First-principles data

At the DFT-r2SCAN level, In5Bi3 in I4/mcm, No. 140 (at a pressure of 1 GPa) shows a DOS within ~0.4 eV of EF of 0.459 states/eV per atom. According to DFT-PBE, a 2D sheet of ScGe2SbS5 has an a-axis lattice constant of 3.833 Å, an average nearest-neighbor distance ⟨dNN⟩ of 2.646 Å, a thickness excluding van der Waals radii of 12.48 Å, a shortest center-to-vertex distance in the Sc coordination polyhedron of 2.495 Å and a maximum first-shell Sc–neighbour separation r_max of 2.788 Å.